layered hexagonal AlN co-doped with 16.7 cat% Mg and 16.7 cat% Zr, held flat, clamped to the wurtzite phase's (0001) plane at +2% biaxial strain, one quasi-random Al32Mg8Zr8N48 cell
functional: HSE06 on r2SCAN+rVV10 geometries
remark: not checked against measurements
VBM relative to the wurtzite film's VBM (anion-aligned): 0.67 eV
lowest unoccupied eigenvalue with the wurtzite film's set to zero (anion alignment): -0.58 eV

layered hexagonal AlN co-doped with 8.33 cat% Zn and 8.33 cat% Zr, held flat, clamped to the wurtzite phase's (0001) plane at -2% biaxial strain, one quasi-random Al40Zn4Zr4N48 cell
functional: HSE06 on r2SCAN+rVV10 geometries
remark: not checked against measurements
VBM relative to the wurtzite film's VBM (anion-aligned): 1.09 eV
lowest unoccupied eigenvalue with the wurtzite film's set to zero (anion alignment): 0.51 eV

Be-doped layered hexagonal ZnO (8.33% of cation sites, layers held flat), clamped to the wurtzite phase's (0001) plane at -1% biaxial strain, one quasi-random Zn44Be4O48 cell
functional: HSE06 on r2SCAN+rVV10 geometries
remark: not checked against measurements
VBM relative to the wurtzite film's VBM (anion-aligned): 0.13 eV
lowest unoccupied eigenvalue with the wurtzite film's set to zero (anion alignment): 0.32 eV

layered hexagonal AlN co-doped with 16.7 cat% Mg and 16.7 cat% Hf, held flat, clamped to the wurtzite phase's (0001) plane at +2% biaxial strain, one quasi-random Al32Mg8Hf8N48 cell
functional: HSE06 on r2SCAN+rVV10 geometries
remark: not checked against measurements
VBM relative to the wurtzite film's VBM (anion-aligned): 0.68 eV
lowest unoccupied eigenvalue with the wurtzite film's set to zero (anion alignment): -0.63 eV